Calculated properties

We ran hybrid DFT (HSE06) on Ba4MgIn (space group No. 123) and found that its near-Fermi-level density of states (DOS, window half-width ≈ 0.4 eV) is 0.839 states/eV per atom. We ran hybrid DFT (HSE06) on the (100) surface of Cs2PdTe2 (space group No. 71) (8.1 Å film) and found that its calculated minimum direct energy gap is 0.952 eV. When substitutional Ga on the Re site (next to 4 S and 2 Se) in MoReS3Se (space group No. 25) (1 in 4) is calculated with HSE06+D3(BJ) (remark: doubtful: it includes the strain energy of another functional's geometry), the substitutional energy is 1.39 eV. When the (100) surface of PbSnO3 (space group C2/m) (18.8 Å film) is calculated with MVS, the VBM depth below vacuum is 6.66 eV. We ran DFT (PBEsol) on Sr16Cu15Pd (space group No. 187) and found that its near-Fermi-level density of states (DOS, window half-width ≈ 0.4 eV) is 0.581 states/eV per atom. We ran r²SCAN-L on substitutional Hf on the Ti site in Ti2Ni3Si4 (space group No. 14) (1 in 8) (remark: doubtful: it includes the strain energy of another functional's geometry) and found that its substitutional energy is -0.19 eV. We ran hybrid DFT (HSE06) on neutral antisite Rh on the Mg sublattice in ordered Mg0.5Zn0.5Rh (space group No. 123) (32-atom cell, from the pure elements) (remark: doubtful: it includes the strain energy of another functional's geometry) and found that its defect formation enthalpy ΔHf is 1.98 eV. We ran MS-B86bl on Nb4Cr3 (space group No. 191) and found that its near-Fermi-level density of states (DOS, window half-width ≈ 0.4 eV) is 0.982 states/eV per atom. We ran vdW-DF2 on the (10-10) surface of ZrRhGa (space group No. 189) (6.2 Å film) and found that its near-Fermi-level density of states (DOS, window half-width ≈ 0.2 eV) is 1.059 states/eV per atom. When the neutral H interstitial in RbNaPtF6 (space group No. 149) (27-atom cell) is calculated with M06-SX, the calculated widest band gap in the vicinity of the Fermi level is 3.878 eV, the calculated E_LUMO − E_HOMO is 3.878 eV, the total spin moment per cell is 1 μ_B and the largest local magnetic moment (spin contribution) is 0.691 μ_B. We ran MS-PBEl on substitutional Zr on the Hf site in ScHfP2 (space group No. 141) (1 in 8) (remark: doubtful: it includes the strain energy of another functional's geometry) and found that its substitutional energy is -0.29 eV. When a neutral Te-site vacancy (next to 3 Hf) in a sheet of Hf2NbTe6 (27-atom cell) is calculated with r²SCAN+D3(BJ)-ATM, the work function Φ is 4.84 eV. We ran hybrid DFT (HSE06) on a neutral Al-site vacancy in Sc2CuAl (space group No. 123) (32-atom cell) and found that its near-Fermi-level density of states (DOS, window half-width ≈ 0.4 eV) is 0.539 states/eV per atom. When substitutional Cl on the O site (site 1 of 2) in Mg2ScNbO6 (space group No. 146) (1 in 24) is calculated with SevenNet-l3i5 (machine-learned potential), the substitutional energy is 3.48 eV. When Cr4InGeC2 (space group No. 187) is calculated with DFT (PBEsol), the near-Fermi-level density of states (DOS, window half-width ≈ 0.4 eV) is 0.972 states/eV per atom. When a neutral Bi-site vacancy (site 3 of 3) in Sc2Bi3SbTe9 (space group No. 1) (30-atom cell, from the pure elements) is calculated with HSE06+D3(BJ) (remark: doubtful: it includes the strain energy of another functional's geometry), the defect formation enthalpy ΔHf is 3.26 eV.